YbPtSi (space group Pnma, No. 62), (101)-oriented surface
functional: RPBE
DFT-RPBE N<sub>2</sub> dissociation barrier relative to the adsorbed molecule: 1.14 eV
RPBE activation energy for N<sub>2</sub> dissociation from the gas phase: 0.91 eV
DFT-RPBE energy of side-by-side N<sub>2</sub> dissociation products: -0.38 eV
N<sub>2</sub> dissociation TS energy (RPBE): 0.91 eV
RPBE E<sub>ads</sub>(N<sub>2</sub>, molecular): -0.23 eV

WON (space group P2<sub>1</sub>/c, No. 14)
functional: DFT-r2SCAN
ρ: 10.59 g/cm^3
energy relative to the most stable decomposition products: 61 meV/atom
cohesion energy: 6.48 eV per atom

Y<sub>2</sub>Co<sub>2</sub>I (space group Cmmm, No. 65)
functional: DFT-r2SCAN
formation energy: -0.35 eV per atom

HgAl<sub>8</sub>As<sub>9</sub> (space group I-4m2, No. 119), (100)-oriented surface, another cut
functional: DFT-r2SCAN
work function: 5.56 eV

HfO2: monoclinic HfO2 with 1 Al and 1 H added, and 1 Hf and 2 O removed, structure 06a168
functional: PBEsol
E − E<sub>initial</sub>: -3.01 eV

KScAsF (space group P4/mmm, No. 123)
functional: r2SCAN+rVV10
volume: 21.5 Å³/atom

H in W (c_Zr = 8 ppm, T = 280 °C)
functional: LDA
E<sub>m</sub>: 0.152 eV
trap binding energy: 0.215 eV
log₁₀ of the effective diffusivity D<sub>eff</sub> in m²/s: -8.438
log10 permeability (mol/m/s/Pa^0.5): -15.01

CsRb<sub>2</sub>BN<sub>2</sub> (space group P4<sub>2</sub>/mnm, No. 136), (101)-oriented surface
functional: r2SCAN+rVV10
IP: 1.11 eV